First-principles data

DFT-PBE run on MgCN2 in #122 finished: theoretical density = 3.43 g/cc, formation energy with respect to competing phases = 537 meV/atom, cohesive energy = 5.04 eV atom⁻¹
r2SCANh run on NaZnP in #129 finished: net spin moment = 0.00 μB/atom
DFT (r2SCAN) run on Yb2FeP2 in #72 finished: mean atomic volume = 20.0 Å3/atom
DFT-PBE run on YBiSe3 in P2/m finished: mean atomic volume = 31.9 Å3/atom
DFT (r2SCAN) run on RhGa3 in #63 finished: net spin moment = 0.00 μB/atom
DFT (r2SCAN) run on rock-salt HoSe in #225 finished: shear modulus of elasticity = 36 GPa, E-modulus = 95 GPa
DFT (r2SCAN) run on Gd7Pd3 in #186 finished: largest atomic magnetic moment = 7.32 μ_B, magnetic polarization J = 2.32 T, absolute spin polarisation at the Fermi level = 20 %, energy by which FM order is favored over the best competing order = 14 meV per magnetic atom
LDA against the same mixture run on NaTiO(BO3) in #188, compare: mixture finished: energy above the competing phase assemblage in the local-density approximation = 85 meV/atom
r2SCAN linear response, mean field run on CsFeZnP2 in #14, transition: Néel finished: mean-field Néel temperature T_N from linear-response theory = 1672 K
hybrid DFT (HSE06) run on Ba2AlSbO6 in #225 finished: computed direct gap Eg^dir = 3.27 eV
DFT (r2SCAN) run on LiCr3O8 in #146 finished: theoretical density = 3.24 g/cc, formation energy with respect to competing phases = 71 meV/atom, cohesive energy = 4.85 eV atom⁻¹
DFT (r2SCAN) run on Be4C in #139, ISPIN = 1 finished: theoretical density = 2.17 g/cc, cohesive energy = 4.50 eV atom⁻¹, Fermi-level density of states = 0.19 per eV per atom